Simulation summary

Within MS2, Nb2Pd (I4/mcm) (-2.4% biaxial strain in the (001) plane) is found to have a near-Fermi-level density of states (DOS, window half-width ≈ 0.2 eV) of 1.105 states/eV per atom.
MgZn₅Se₂Te₄ (P3m1, trigonal) was studied in PET-OMAD-S (machine-learned potential), where its Hill-averaged shear modulus G_H equals 20.74 GPa, its Young's modulus E in the Hill approximation equals 54.55 GPa, its elastic tensor component C11 equals 79.64 GPa, its elastic tensor component C12 equals 37.96 GPa, its elastic tensor component C13 equals 28.47 GPa and its elastic tensor component C33 equals 93.78 GPa.
AgCuHgGeS₄ (I4̄, tetragonal) (at the lattice parameters of AgCuHgSnS₄) was studied in GGA-PBEsol, where its computed bandgap energy equals 0.0 eV.
Mg4ZnCdO6 (C2/m) was studied in OFR2, where its hole eff. mass (directional harmonic avg.) equals 1.437 m₀ and its energy relative to the composition-weighted average of Mg₂CdO₃ and Mg₂ZnO₃ in their Immm forms equals 7.600 meV/atom.